Calculations on Si in fcc Rh: grain-boundary diffusion, Σ9 (114)[1-10] symmetric tilt with DFT-r2SCAN (remark: this method missed its lab check) yield a migration barrier of the pair of substitutional Si and a vacancy on Rh sites (along [1-10]) of 1.06 eV, a migration barrier of the pair of substitutional Si and a vacancy on Rh sites (along [22-1]) of 1.23 eV, a migration barrier of the Si interstitial or interstitialcy (along [1-10]) of 0.46 eV and a migration barrier of the Si interstitial or interstitialcy (along [22-1]) of 1.94 eV.